Simulation summary

CdZnTe2 in R3m, at 2 GPa
functional: PET-OMat-S (machine-learned potential)
lowest zone-center optical phonon frequency (negative if imaginary): 28.40 cm⁻¹

rhombohedral ordered Sn₀.₂Si₀.₈C in R3m, under an applied pressure of 6 GPa
functional: GFN1-xTB (tight binding)
lowest zone-center optical phonon frequency (negative if imaginary): 86.57 cm⁻¹

orthorhombic LiLaCdAs₂ in Pmmm
functional: PET-OMat-S (machine-learned potential)
lowest zone-center optical phonon frequency (negative if imaginary): 40.15 cm⁻¹

cubic SrZrO3 in Pm-3m, at 1.5 GPa
functional: GGA-PBEsol
lowest zone-center optical phonon frequency (negative if imaginary): -78.08 cm⁻¹

fluorite-type tin(IV) oxide
functional: rigid-ion Morse (force field)
lowest zone-center optical phonon frequency (negative if imaginary): 269.9 cm⁻¹

α-MoB2 in P6/mmm
functional: PET-OMAD-S (machine-learned potential)
lowest zone-center optical phonon frequency (negative if imaginary): 303.7 cm⁻¹

GeAsSe, atomically thin sheet
functional: PET-MAD-S 1.6+D3(BJ) (machine-learned potential)
lowest zone-center optical phonon frequency (negative if imaginary): 35.28 cm⁻¹

tetragonal ordered Hf₀.₅Zr₀.₅SiO₄ in I4̄m2, under an applied pressure of 12 GPa
functional: GGA-PBEsol
lowest zone-center optical phonon frequency (negative if imaginary): 75.98 cm⁻¹

orthorhombic lanthanum dititanate in Cmc2₁
functional: GGA-PBEsol
lowest zone-center optical phonon frequency (negative if imaginary): 49.65 cm⁻¹

trigonal La₅ScO₉ in P3m1
functional: MACE-MPA-0+D3(BJ) (machine-learned potential)
lowest zone-center optical phonon frequency (negative if imaginary): -72.94 cm⁻¹

orthorhombic HfSnO₄ in Cmmm, +1.6% (001) biaxial strain
functional: CHGNet 0.3.0+D3(BJ) (machine-learned potential)
lowest zone-center optical phonon frequency (negative if imaginary): 102.4 cm⁻¹

pyrargyrite (silver orthothioantimonite) in R3c
functional: r²SCAN
lowest zone-center optical phonon frequency (negative if imaginary): 15.24 cm⁻¹
ε_∞ (isotropic average): 7.943
n_∞ (orientational average): 2.818
expt.: refractive index 3.1 (pyrargyrite, at 589 nm)